First-principles data

[B3LYP] ordered InTe0.25S0.75 [P2_1, no. 4] (remark: doubtful: it includes the strain energy of another functional's geometry): configurational energy (Pm ordering taken as zero) = -5.158 meV atom⁻¹
[HISS] PdPt3Si4 [Cm, no. 8] (remark: doubtful: it includes the strain energy of another functional's geometry): configurational energy (Pm ordering taken as zero) = 0.745 meV atom⁻¹
[r2SCAN] GeNiRhSi3 [P2_1/m, no. 11]: configurational energy (Pm ordering taken as zero) = -0.351 meV atom⁻¹
[PET-MAD-S 1.6 (machine-learned potential)] In4N3P [Cc, no. 9]: configurational energy (Pm ordering taken as zero) = 2.220 meV atom⁻¹